DFT results

Formula & Symmetry & System & Method & Remark & Result \\
\hline
monoclinic zirconium oxide & P21/c, monoclinic & nearest-neighbor Cl_O–Y_Zr pair, charge -1, spin 1/2, on the O site with 3 Zr at a mean 2.09 Å, about C1 symmetry, nucleus: Zr with 7 O at 2.06 to 2.29 Å, 5.56 Å from the atom with the most spin & r2SCAN on HSE06 geometries & - & net spin within the atom's Voronoi cell 0.006 electrons \\
tetragonal SrTiO3 & I4/mcm & Ag on Ti's site, charge -1, spin 1, about C1 symmetry, nucleus: Ag with 6 O at 2.07 to 2.09 Å, part of the defect and with the most spin & r2SCAN on HSE06 geometries & transition-metal guests' couplings missed their lab check; some of the distortion may be the host's own; the orbital term is left out, and may be large & (A_∥ − A_iso)/2 for ¹⁰⁷Ag 0.29 MHz \\
hydroxylated monoclinic HfO2(001), with 7.6 bridging OH per nm² & - & surface Hf atom (bonded to 6 O; 1.6 Å below the adsorbate-free surface's top heavy atom) beside the adsorbed product of the step O-H* + (O)2Hf(NMe2)2* → (O)3Hf(NMe2)* + HNMe2 (earlier: Hf(NMe2)4 binds at O-H and loses NMe2 as HNMe2, then the grafted group loses NMe2 as HNMe2 to another O-H), coverage 0.95 per nm² & HSE06 ΔSCF on r2SCAN+rVV10 geometries & its lab check passed, but had no case like this; the product may have lower forms; less sure for a transition metal in a compound & XPS chemical shift of Hf 4f7/2 from the substrate component 0.03 eV \\
amorphous Ga-Zn oxide (Ga:Zn = 1:2) & - & O atom (neighbours Zn at 1.88 Å (which has 2 O), Zn at 1.99 Å (4 O), Zn at 2.10 Å (5 O), Zn at 2.13 Å (4 O); 2.88 Å from the defect) at an O vacancy holding one H (charge 0; as H on metal; the missing O was bonded to 2 Ga and 1 Zn; nearest metals Zn at 1.6 Å, Ga at 1.9 Å, Ga at 2.1 Å, Zn at 3.1 Å and Zn at 3.5 Å) & HSE06 on r2SCAN geometries & a learned potential made the glass; this form is never the stable one in HSE06 & local s spin magnetization inside the PAW sphere 0.003 electrons; n_p↑ − n_p↓ within the atomic PAW sphere 0.052 electrons \\